{"formula": "Pca2_1 ZrO2(001) ferroelectric capacitor with Si-terminated NiSi2(001) electrodes under short-circuit boundary conditions", "case": "8-cation-plane slab, NiSi2 in the fluorite structure epitaxially strained to the slab, atomically abrupt contacts, no domain walls, zero of polarization at cubic fluorite", "xc": "LDA on r²SCAN+rVV10 geometries", "remark": "the same calculation in HSE06 missed its lab check; the electrode is strained by up to 5.8%; an electrode reconstructed", "electron barrier Φe at the interface with negative bound polarization charge [eV]": 0.91, "n-type Schottky barrier with polarisation pointing towards the interface [eV]": 0.87, "hole Schottky barrier height with polarization pointing away from the interface [eV]": 2.86, "hole barrier Φh at the interface with positive bound polarization charge [eV]": 2.90}